compound	space group	system	method	remark	result
H2O2-mediated Si–O bond scission in the SiO2 model cluster SiF3-OSi(OH)3 in water without cleavage of the etchant's O–O bond	-	plus 3 explicit H2O, etchant conc. 1 M, proceeding associatively	LC-ωPBE-D3(BJ)/SMD//B3LYP-D4	this method missed its lab check	relative Gibbs energy of the pre-reactive complex (25 °C, separated reactants as zero) 20.2 kJ mol⁻¹; G_rel of the Si–O bond-forming, H-transfer transition state TS1 (25 °C, zero at separated reactants) 29.0 kJ mol⁻¹; ΔG of the first intermediate (adduct) vs. separated reactants at 25 °C 23.1 kJ mol⁻¹; Gibbs free energy of TS2 (Si–O bond formation) relative to the separated reactants at 25 °C 57.9 kJ mol⁻¹; ΔG(IM2) relative to isolated reactants (adduct, T = 25 °C) 42.7 kJ mol⁻¹; free energy of the third activated complex (H transfer) relative to the sum of the individual reactant free energies at 25 °C 48.2 kJ mol⁻¹
amorphous Ga-Zn oxide (Ga:Zn = 1:2)	-	Zn atom (neighbours O at 1.90 and 1.93 Å; nearest metal Zn at 2.59 Å; 2.83 Å from the defect) at an O vacancy holding one H (charge 0; as H on metal; the missing O was bonded to 1 Ga and 3 Zn; nearest metals Ga at 2.0 Å, Zn at 2.0 Å, Zn at 2.5 Å, Zn at 2.5 Å and Zn at 2.8 Å)	HSE06 on r2SCAN geometries	not checked against measurements; a learned potential made the glass; the isotropic part lacks core polarization; this form is never the stable one in HSE06	contact hyperfine coupling to the Zn-67 nucleus 379 MHz; principal ⁶⁷Zn HFCC (smallest in magnitude) 367 MHz; intermediate-magnitude principal component of the zinc-67 hyperfine interaction 371 MHz; principal value of A(⁶⁷Zn) with the largest magnitude 400 MHz
cubic MgO (magnesium oxide)	Fm-3m, #225	nearest-neighbor Sc_Mg–V_Mg pair, charge -1, atom: O with 5 Mg at 1.98 to 2.05 Å, 2.2 Å from the defect	r2SCAN ΔSCF	such values missed their lab check	binding-energy shift of the O 1s photoemission peak from its position in the defect-free material -1.15 eV; initial-state term of ΔEB(O 1s) (defective minus perfect crystal) -1.23 eV; final-state term of the O 1s CLS (referenced to the defect-free bulk) 0.08 eV
ClF3 adsorption complex on Si0.5Ge0.5(100)-(2x1) at an chlorine coverage of one atom per dimer atom	-	molecular adsorption, coverage 0.82 nm⁻²	r2SCAN+rVV10	one random arrangement of the alloy; at best metastable, as a reacted form is lower in r2SCAN+rVV10	shortest adsorbate Cl–surface Cl bond length 2.67 Å; largest Cl-F bond length change upon adsorption 0.137 Å
ordered Hf0.5Zr0.5O2	Pc, #7	point defect La_Hf, total spin moment of 2 μB in the +1 charge state and 1 μB in the 0 charge state	HISS	the same atoms are lower as another defect; from an extrapolated curve; such values missed their lab check	ΔE_rel at q = +1, initial geometry q = 0 1.33 eV; SHR in charge state +1, from the geometry of charge state 0 41
β-phase ZrF4(100) with a single added ZrF4 unit	-	reaction Zr* + 4 F* + 4 HNMe2(g) → Zr(NMe2)4(g) + 4 HF(g) at the added Zr atom (originally bonded to 6 F), 1.54 nm^2 surface supercell	RPBE//r2SCAN+rVV10	r2SCAN+rVV10 missed its lab check on which materials etch	energy of the overall reaction per atom removed 5.13 eV
single Cu adatom at a triangular-microfacet step edge (B step) on the (0001) face of Mg	-	-	DFT (PBEsol)	the same calculation in r2SCAN+rVV10 missed its lab check on metal adatoms; the adatom is metastable, as it's lower once it enters or rearranges the surface	adsorption energy at the step foot, relative to the free atom (negative = bound) -3.508 eV
wurtzite-structure GaN with 33.3% of its cation sites occupied by Gd	-	(0001) thin film, 0% epitaxial strain, one Ga32Gd16N48 SQS supercell, lowest unconstrained path found for ferroelectric switching of 48 f.u.	HSE06 on r2SCAN+rVV10 geometries	4f levels left out	theoretical bandgap energy (at the transition state) 2.54 eV
In_Ti defect 0.8 Å beneath the Si/Ti-terminated (210) surface of TiSi	-	unit-cell axes b < c < a, In not retained on the lattice site	BEEF-vdW on rescaled rev-vdW-DF2 geometries	the same calculation in rev-vdW-DF2 missed its lab check on pure metals	energy change on replacing one titanium atom with indium drawn from gaseous InH3 less 3/2 H2, the removed atom going to solid titanium 0.21 eV; E_seg (vs. equivalent site 5.1 Å deep, negative when this site is preferred) -1.92 eV
ZrSi2 deposition via ZrI4(g) + 2 SiHCl3(g) + 4 H2(g) → ZrSi2(s) + 6 HCl(g) + 4 HI(g)	-	-	r2SCAN+rVV10//rev-vdW-DF2	this method missed its lab check, putting depositions too far uphill	reaction energy (electronic) 8.12 eV; free energy change of the reaction at 200 °C, 1 bar of each gas 6.00 eV; free energy change of the reaction at 300 °C, 1 bar of each gas 5.59 eV; free energy change of the reaction at 400 °C, 1 bar of each gas 5.19 eV
ZrSiO4	I41/amd	interstitial Mn	hybrid DFT (HSE06)	a lower state may be missing; less sure for a partly filled d or f shell; the host's gap may be too narrow; this method missed its lab check	ε(+1/0) − Ev 5.25 eV; donor ionization energy (+1/0) 1.21 eV
a-Hf2Si2O5N2	-	reaction Hf-O + NH3 → Hf-NH2 + H-O of one molecule with one Hf-O bond, Hf–O site (1.96 Å, chosen for a low product energy), product: attacked Hf bonded to 6 O, leaving O to 2 Hf, angle 147° relative to the bond	r2SCAN+rVV10	a learned potential made the glass; other bonds change too; the attacked bond doesn't fully break	Hf–O distance (attacked atom to leaving atom) 2.16 Å; r(Hf_attacked–N_molecule) 2.25 Å; distance between the N of the molecule and the transferred H 4.07 Å; distance between the leaving-group oxygen and the transferring hydrogen 1.03 Å
pristine (100) face of TiN	-	ordered monolayer of the alcohol C8H18O (R-OH → RO* + ½ H2, R = octyl), molecular coverage 3.2 nm⁻², 2 per periodic cell	r2SCAN+rVV10 on rev-vdW-DF2 geometries	this kind of calculation missed its lab check; such changes were mostly too negative	work function shift ΔΦ on coating 0.48 eV
clean InN(10-10)	-	neutral Be atom on In's site, 1.61 nm² cell	r2SCAN+rVV10	this method missed its lab check; may include the trapping of the dopant's carrier	segregation energy from the sixth atomic layer to the top atomic layer, negative if favourable -1.92 eV; E_seg (layer 6 → layer 2), negative if favorable -0.78 eV; ΔE_seg(L6→L3), negative for favourable segregation -0.43 eV; fourth-layer segregation energy, referenced to the sixth layer, negative if favourable -0.16 eV
amorphous 1:4:1 indium-gallium-zinc oxide	-	Ga atom (bonded to 4 O; 3.79 Å from the defect) at an O vacancy holding two H (charge +2; as one H on metal and a hydroxyl; the missing O was bonded to 2 Ga and 1 Zn; nearest metals Ga at 1.9 Å, Ga at 2.2 Å, Zn at 2.6 Å, Ga at 3.0 Å and Ga at 3.6 Å)	DFT (r2SCAN)	not checked against measurements; a learned potential made the glass; without the cell's charged background, about 0.2 eV higher per unit of positive charge; with the core hole its sign may differ	Ga 1s BE shift (initial state only) vs. mean Ga BE of the defect-free film 0.05 eV; initial-state Ga 1s core-level binding energy shift relative to the same atom in the defect-free structure 0.07 eV
reactant complex of the gas-phase protolysis Al(CH3CH(CH3)O)(CH3)2 + CH3OH → Al(CH3CH(CH3)O)(CH3O)(CH3) + CH4	-	singlet state	r2SCAN-D4//ωB97X-D3(BJ)	not checked against measurements	enthalpy relative to the separated reactants at 298 K -85.7 kJ mol⁻¹
amorphous Ga2O3	-	O atom (bonded to 3 Ga; 3.05 Å from the defect) at an O vacancy with one H 3.0 Å away (charge -1; as H on metal; the missing O was bonded to 3 Ga; the metals nearest to the vacant site are Ga at 1.0 Å, Ga at 1.8 Å, Ga at 2.5 Å, Ga at 3.0 Å and Ga at 3.2 Å)	DFT (r2SCAN)	such values missed their lab check; a learned potential made the glass; metals trap two of the electrons; includes a lasting rearrangement of the glass	NQCC C_Q for ¹⁷O 5.97 MHz; electric field gradient asymmetry parameter 0.18
bare (0001)-oriented cobalt surface	-	Zn atom (bonded to 3 Co of the surface) of the adsorbed product of the step ZnEt* → Zn* + Et* (earlier: ZnEt2 dissociates at its bond to Et), surface coverage 1.19 nm⁻²	r2SCAN ΔSCF on r2SCAN+rVV10 geometries	not checked against measurements; the product may have lower forms	work-function-corrected Zn 2p3/2 core-level shift relative to Zn bonded to 2 C in gaseous ZnEt2 (adsorbate-free surface Φ added) -2.11 eV; initial-state part of the Zn 2p3/2 shift (relative to Zn bonded to 2 C in gaseous ZnEt2, after adding the adsorbate-free surface's work function) 1.05 eV; final-state (screening) part of the Zn 2p3/2 shift (relative to Zn bonded to 2 C in gaseous ZnEt2, after adding the adsorbate-free surface's work function) -3.16 eV
cubic NiAl (nickel monoaluminide)	Pm-3m, #221	lanthanum diffusion via vacancies, Al-site substitutional–vacancy pair, vacancy also on the Al site	RPBE on r2SCAN geometries	the same calculation in r2SCAN missed its lab check	activation energy of diffusion at a fixed vacancy concentration 1.01 eV
initially clean Rh(100) after adsorption of 3.5 F atoms per nm²	-	removal of one surface atom as Rh(g), 1.15 nm^2 surface supercell	RPBE//r2SCAN+rVV10	not checked against measurements; an upper bound	E_removal (easiest site found, any ligands from the surface) 5.43 eV
amorphous gallium zinc oxide with an atomic Ga:Zn ratio of 1:1	-	O atom (neighbours Ga at 1.90 Å (which has 4 O), Ga at 1.93 Å (3 O), Zn at 2.06 Å (4 O), Zn at 2.20 Å (4 O); 2.77 Å from the defect) at an O vacancy holding one H (charge +1; as H on metal; the missing O was bonded to 2 Ga and 1 Zn; nearest metals Ga at 1.8 Å, Ga at 2.7 Å, Zn at 3.0 Å, Zn at 3.5 Å and Ga at 3.6 Å)	HSE06 ΔSCF on r2SCAN geometries	not checked against measurements; a learned potential made the glass; without the cell's charged background, about 0.2 eV higher per unit of positive charge	O 1s chemical shift in binding energy, referenced to the average of all O sites in the defect-free film 0.93 eV
oxygen vacancy with incorporated hydrogen near the interface between amorphous HfO2 and the amorphous Al2O3 beneath it	-	1.9 Å into the a-HfO2 from interface 1	HISS	one site in one model; shallow levels aren't counted; the passivant doesn't stay bonded at the defect; a nearby site is lower; a lower state of another sort isn't counted; includes a wider rearrangement of the stack	stable charge state at the VBM of amorphous HfO2 3 e; most stable charge state when EF lies at the CBM of a-HfO2 -1 e
the gas-phase dissociative ionization e⁻ + NbCl5(NMe3) → NbCl4(NMe3)⁺ + Cl + 2 e⁻	-	-	ωB97M-V//ωB97X-D3(BJ)	not checked against measurements	0 K thermochemical limit for the reaction 9.91 eV
ferroelectric lithium tantalate	-	point defect Ba_Ta	DFT (r2SCAN)	-	shortest Ba–O bond length, q = -3 2.36 Å; off-centre displacement of the Ba atom at charge -3 0.42 Å
hydroxyl-covered anatase TiO2(001) with a terminal OH density of 4.7 × 10¹⁴ cm⁻²	-	O atom (in C4H13N2OTi; bonded to H and Ti; donating an H bond to O) of the adsorbed product of the step O-Ti(NMe2)3* + OH → O-Ti(NMe2)2(OH)* + NMe2 (earlier: Ti(NMe2)4 binds at O-H and loses NMe2 as HNMe2), surface coverage 0.78 nm⁻²	r2SCAN ΔSCF on r2SCAN+rVV10 geometries	its lab check passed, but had no case like this; the real surface's full reconstruction is left out; the product may have lower forms	O 1s core-level binding energy (CLBE, from the surface's pre-adsorption vacuum level, aligned to one measured peak) 536.19 eV; O 1s relative binding energy (substrate line set to zero) 0.54 eV; O 1s core-level shift excluding final-state screening, relative to the same line of the substrate -0.85 eV; O 1s core-level shift from the substrate line (final-state part only) 1.39 eV
Si2N2O on Si(001)	-	O atom (bonded to 2 Si at 1.61 to 1.62 Å with an angle of 130°; 3.0 Å from the defect's centre; 1.8 Å into the amorphous Si2N2O from the interface) at a Si dangling bond (backed by three Si) with added F (charge 0; 0.3 Å into the Si from the interface) in a stack	HSE06 ΔSCF	atoms' shifts narrowly missed their lab check; one small model of the interface	O 1s binding energy shift with respect to the same atom without the defect -0.12 eV
*BHOC(CF3)(CHC(CF3)(O)) dissociation to *hfac + *BH on Ir(100)	-	hfac: hexafluoroacetylacetonate	r2SCAN+rVV10//rev-vdW-DF2	the same calculation in rev-vdW-DF2 missed its lab check	forward barrier Ea,fwd, referenced to the adsorbed reactant 0.63 eV
amorphous 3:2:1 indium-gallium-zinc oxide	-	O atom (bonded to 3 In and 1 Ga; 3.96 Å from the defect) at an O vacancy holding one H (charge -1; as H on metal; the missing O was bonded to 3 In; nearest metals In at 1.9 Å, In at 2.0 Å, In at 2.4 Å, In at 3.0 Å and Ga at 3.5 Å)	DFT (r2SCAN)	such values missed their lab check; a learned potential made the glass; metals trap two of the electrons, and in HSE06 such forms are almost never as stable as charge +1	NQCC C_Q for ¹⁷O 2.68 MHz; electric field gradient asymmetry parameter 0.79
O-precovered Ru(0001) (0.25 ML, hcp sites, 2×2)	-	C atom (bonded to 3 H and C; one of 2 alike) of intact adsorbed HNEt2, surface coverage 0.99 nm⁻²	r2SCAN+rVV10	-	bond length d(C-H) 1.09 Å; length of the C–C bond 1.51 Å; perpendicular height above the outermost heavy atom of the adsorbate-free substrate 2.4 Å
amorphous SnO2	-	one Kr atom, at one cell's lowest site, centred 2.69 Å from the nearest atom of the undisturbed glass, closest contact Kr to O 2.83 Å, at rest	r2SCAN+rVV10	a learned potential made the glass	ω_harm of the guest (highest mode, fixed host) 150 cm^-1; 2nd highest harmonic eigenfrequency of the guest with the glass immobilised 90 cm^-1; 3rd highest harmonic vibrational wavenumber of the guest in the rigid glass 50 cm^-1
α-quartz SiO2(0001) bearing 9.7 nm⁻² geminal silanols, OH-to-Cl exchanged at 9.7 nm⁻²	-	one impact of a neutral 25 eV Ar atom, normal incidence at 0 K, aimed 0.1 Å off the highest Si, the path missing an Cl 1.5 Å above the top by 1.31 Å and a top-level Si by 0.10 Å	r2SCAN molecular dynamics	one trajectory, not a mean	kinetic energy of the remaining atoms at the end of the simulation (535 fs) 4.08 eV; net potential energy gained by the end of the 535 fs simulation 4.79 eV; energy dissipated by the damping representing the surrounding solid by the end of the 535 fs run 13.47 eV
aqueous [NbO(H3SiO4)2(OH)(H2O)2]	-	distorted octahedral, singlet, ligand bound by 2 O, protonated at O ×6; ligand, in any protonation state: silicate	B3LYP-D4/C-PCM with no outer waters	-	highest normal-mode frequency (harmonic) 3845 cm^-1